Computed values

Q: What does DFT (LDA) give for neutral F<sub>i</sub> in MgNi<sub>2</sub>O<sub>4</sub> [No. 12] (28-atom supercell)?
A: The electronic DOS in a window of about ±0.4 eV centered on the Fermi energy is 0.452 states/eV per atom, the degree of spin polarisation around E<sub>F</sub> is 17.40 %, the net spin magnetization integrated over the cell is 6.245 Bohr magnetons and the maximum local spin moment is 0.725 Bohr magnetons.

Q: What does DFT (LDA) give for Ga<sub>Rh</sub> in Sr<sub>3</sub>RhN<sub>3</sub> [No. 176] (on 1 of 4 sublattice sites) (remark: doubtful: it includes the strain energy of another functional's geometry)?
A: The energy of substitution is -1.0 eV.

Task: estimate the MACE-MPA-0 (machine-learned potential) result for W<sub>2</sub>SnTe<sub>2</sub>S<sub>2</sub>Se<sub>2</sub> [No. 1] (remark: doubtful: it includes the strain energy of another functional's geometry).
Answer: alloy formation enthalpy from the Cm parent compounds W<sub>2</sub>SnS<sub>4</sub>Se<sub>2</sub> and W<sub>2</sub>SnTe<sub>4</sub>Se<sub>2</sub> 13.67 meV/atom

Task: estimate the r²SCAN-L result for neutral V<sub>Ti</sub> (site 2 of 2) in Ti<sub>6</sub>CuAl [No. 187] (24-atom supercell).
Answer: electronic DOS in a window of about ±0.4 eV centered on the Fermi energy 1.312 states/eV per atom

Task: estimate the PET-OMat-S+D3(BJ) (machine-learned potential) result for ordered CdS<sub>0.2</sub>Te<sub>0.8</sub> [No. 8].
Answer: V/N 33 Å³/atom

Task: estimate the PET-OMat-S (machine-learned potential) result for Rh<sub>4</sub>Ni<sub>3</sub>Ge [No. 139].
Answer: min. optical phonon freq. at Γ (imag. as negative) 105.7 cm^-1

Task: estimate the DFT (r2SCAN) result for neutral Sn<sub>Te</sub> (next to 1 Ag, 2 In and 3 Sn) in AgSn<sub>2</sub>InTe<sub>4</sub> [No. 10] (32 atoms per supercell, pure elements as reference).
Answer: energy of formation 1.0 eV

Q: What does SOGGA give for Sr<sub>2</sub>NiPdIn<sub>2</sub> [No. 31]?
A: The electronic DOS in a window of about ±0.4 eV centered on the Fermi energy is 0.604 states/eV per atom.

Task: estimate the hybrid DFT (HSE06) result for neutral V<sub>Ir</sub> (next to 12 Ir) in Ir<sub>3</sub>Pt [No. 123] (48-atom supercell).
Answer: electronic DOS in a window of about ±0.4 eV centered on the Fermi energy 0.830 states/eV per atom

In experiments on undoped GaN (P63mc), the band gap is 3.39 eV (bulk).
Task: estimate the PBEsol0 result for Nb<sub>Ga</sub> in rock-salt gallium(III) nitride (on 1 of 27 sublattice sites) (remark: doubtful: the moment doesn't fit the electron count, so bands are partly filled on this k-mesh).
Answer: theoretical max. energy gap near E<sub>F</sub> 2.079 eV, theoretical HOMO-LUMO energy gap ΔE<sub>HL</sub> 0.000 eV, net spin magnetization integrated over the cell 1.25 Bohr magnetons and maximum local spin moment 0.693 Bohr magnetons

In experiments on undoped ZnTiO3 (R-3), the band gap is 3.06 eV.
Task: estimate the hybrid DFT (HSE06) result for As substituting for Ti in ilmenite-type ZnTiO3 [R-3] (1 in 8).
Answer: theoretical max. energy gap near E<sub>F</sub> 2.784 eV, theoretical HOMO-LUMO energy gap ΔE<sub>HL</sub> 1.119 eV, net spin magnetization integrated over the cell 1 Bohr magnetons and maximum local spin moment 0.197 Bohr magnetons

Task: estimate the DFT (r2SCAN) result for Ba2HfZrSn4O14 [C2] (remark: doubtful).
Answer: direction-averaged hole mass m<sub>h</sub> (harmonic mean) 3.380 m0